Computed values

| compound | system | method | transition-state Bader charge of the reacting F atom [e] | transition-state Bader charge of the reacting C atom [e] |
|---|---|---|---|---|
| sixfold-coordinated site on the α-AlF3 (01-12) surface | ligand transfer F* + Al(C2H5)3 → C2H5* + AlF(C2H5)2, which hands C2H5 to a top Al atom (originally bonded to 6 F), cell area 1.92 nm² | r²SCAN+rVV10 | -0.91 | -0.84 |